First-principles data

With r²SCAN ΔSCF on r²SCAN+rVV10 geometries, we obtain for an N atom (in a molecule with no bond to the surface; bonded to H, N and C; donating an H bond to O) of intact adsorbed benzotriazole on amorphous SiO2 with 4.1 Si-CH3 per nm² (coverage 0.69 per nm²) (remark: not checked against measurements; one small patch, and a learned potential made the glass) a core-level N 1s binding-energy shift (relative to N bonded to H, C and N in gaseous benzotriazole) of -1.47 eV, an initial-state part of the N 1s shift (relative to N bonded to H, C and N in gaseous benzotriazole) of -0.50 eV and a final-state (screening) part of the N 1s shift (relative to N bonded to H, C and N in gaseous benzotriazole) of -0.97 eV. With RPBE, we obtain for molybdenum (Mo) (space group No. 229) (under (123)[-1-11] shear, all other stress components relaxed) (remark: not checked against measurements) an engineering shear strain γ at the ideal shear strength of 17.5 %. With rev-vdW-DF2, we obtain for the SiCl3OH adsorbate on the Si termination of hexagonal MoSi2(10-11) (remark: this method missed its lab check on binding energies) a harmonic Gibbs free energy of adsorption at 10 Pa and 200 °C of 0.71 eV, a harmonic Gibbs free energy of adsorption at 10 Pa and 300 °C of 0.96 eV and a harmonic Gibbs free energy of adsorption at 10 Pa and 400 °C of 1.21 eV. Calculations on InAs (F-43m) with Cd on 1.56% of the In sites (2.8×10²⁰ cm⁻³) (periodic array of neutral dopants, at the undoped r2SCAN+rVV10 lattice, no spin-orbit coupling) with DFT-r2SCAN (remark: not checked against measurements) yield a carrier group velocity at the Fermi surface divided by that of the pristine host band, corrected for the array's zone folding of 0.98, a spectral weight retained by the unfolded band at E_F of 95 %, a projection of the band onto Cd atoms at the Fermi surface of 1.6 % and a host band weight on the substitution site before doping (at the Fermi surface) of 0.4 %. Calculations on polar orthorhombic (Pca21) Hf0.5Zr0.5O2 with Y on 3.12% of the cation sites, Sc on 3.12% of the cation sites and compensating vacancies on 1.56% of the O sites (stress-free, one quasi-random Hf15Zr15YScO63 cell, uniform polarization reversal with the polar and spacer layers swapping roles) with r²SCAN+rVV10 (remark: this method missed its lab check; another path to the same state is lower; real films switch at far lower fields) yield an intrinsic E_c from the steepest slope of the path (forward) of 17.9 MV/cm and a backward intrinsic coercive field (maximum-slope estimate from the switching path) of 13.4 MV/cm. Calculations on the aqueous cleavage of the Si-Si bond of SiH(SiH3)2-SiH3 (a cluster model of silicon) by HF with HCl (3 further explicit waters, etchant at 1 mol/L, its parts already together, direct path with no adduct) with r²SCAN-D4/SMD//B3LYP-D4 (remark: this method missed its lab check; the change with temperature is unreliable) yield a log10 of the reaction rate per bond in 1/s from the Eyring equation at 80 °C with the preassociated etchant complex at 1 M of -7.8. With HISS, we obtain for O vacancy in the vicinity of the a-InGaZn4O7/a-Al2O3 interface (0.1 Å into the amorphous Al2O3 from interface 1, total charge +2, reaction: H in the O vacancy + H on a nearby anion → the vacancy + H2) (remark: one path at one site in one model; an end point may not be fully relaxed; the path dips below its start; not checked against measurements) a reaction energy of 0.16 eV. Calculations on a perovskite SrTiO3 supercell of 4 formula units with 1 Ti replaced by Ca and 1 O removed (minimum-energy configuration among those sampled, fully optimized, Cm symmetry, a ≤ b ≤ c in pseudocubic notation) with DFT (LDA) (remark: not checked against measurements; the perovskite cell is partly reconstructed; an anion lies between two sites, so this means little; the cell is polar, so this may be a frozen ferroelectric's response; omits the quantum motion that keeps real SrTiO3 non-polar; includes local shifts around the defects) yield an ionic polarization calculated from formal charges of 33.9 μC/cm2. With DFT-r2SCAN, we obtain for a Ge_Ti center in titanium disilicide (TiSi2) (space group No. 63) a relaxation volume in a 216-site supercell of 10.0 Å³, a shortest defect–Si distance of 2.46 Å, a displacement of the Ge defect atom from its site center of 0.40 Å and a Bader net charge of the germanium atom forming the defect of 0.02 e. With HISS, we obtain for N_O-H complex near the a-HfO2/a-InGaZn4O7 interface (at a depth of 2.7 Å in amorphous InGaZn4O7 from interface 1) (remark: one site in one model; the passivant doesn't stay bonded at the defect; includes a wider rearrangement of the stack; the same calculation in HSE06 missed its lab check) a +4/0 trap level above the valence band edge of amorphous InGaZn4O7 of 2.09 eV. Calculations on a Li_i center in HZO (HfZrO4) (space group No. 7) (ordered alloy, lowest-energy configuration along the migration path) with DFT-PBEsol (remark: a rival form or path lies close; not checked against measurements) yield a relaxation volume in charge state +1 with the Fermi level at the valence band maximum of 4.5 Å³ and a V_rel (q = +1, E_F = CBM) of 6.7 Å³. With r²SCAN+rVV10, we obtain for a surface Ir atom (bonded to 9 Ir, and to C of the adsorbate; 1.1 Å below the adsorbate-free surface's top heavy atom) beside reacted CF2 (split into CF (on Ir and O) and F (on Ir)) on Ir(111), with a quarter layer of O in fcc hollows (2×2) (coverage 0.98 per nm²) (remark: other products may be lower) an Ir-Ir bond length (min) of 2.66 Å, an upper end of the Ir–Ir bond-length range of 2.78 Å and a surface–adsorbate Ir–C bond length of 1.98 Å. Calculations on the band of the Ge-Si stretch of SiH3 bonded to Ge (mixed with the motion of the slab's own bonds; one mode per cell) at the reacting site after the step SiH3Cl(g) → SiH3* + Cl* (at the two atoms of one dimer (bare Ge and bare Ge)) on H/Si(001)-(2×1) (fully covered apart from the reacting sites) (cell area 2.4 nm²) with rev-vdW-DF2 (remark: the product may have lower forms) yield a mean bond distance of the stretching bonds of 2.395 Å. With scalar-relativistic Hartree-Fock, we obtain for an isolated pair of neutral S and Nb atoms (lowest electronic state found, relative to the separate atoms) (remark: not checked against measurements) an interaction energy at a separation of 0.5 Å of 1232.6 eV, an interaction energy at a separation of 0.6 Å of 707.8 eV, an interaction energy at a separation of 0.7 Å of 441.2 eV, an interaction energy at a separation of 0.8 Å of 284.8 eV, an interaction energy at a separation of 0.9 Å of 184.3 eV and an interaction energy at a separation of 1 Å of 118.5 eV. Calculations on an O atom (bonded to 1 In and 3 Zn at 1.96 to 2.13 Å) in amorphous multicomponent oxide with In, Ga and Zn cations in a mole ratio of 2:1:2 (undefected host, quenched structure no. 2) with LAK on r²SCAN geometries (remark: such values missed their lab check; a learned potential made the glass) yield a C_Q(¹⁷O) of 1.38 MHz. Calculations on polar orthorhombic (Pca21) Hf0.5Zr0.5O2 with Sm on 6.25% of the cation sites and compensating vacancies on 1.56% of the O sites (stress-free, one quasi-random Hf15Zr15Sm2O63 cell, uniform polarization reversal with oxygen crossing the cation planes, through Pbcm) with DFT-PBEsol (remark: not checked against measurements) yield an energy barrier to polarisation reversal, ΔE_b of 141.9 meV per formula unit, a total energy change on polarization reversal with the dopant configuration frozen of 4.0 meV per formula unit and a switched charge density along c divided by two (P_s) of 66.0 μC/cm2.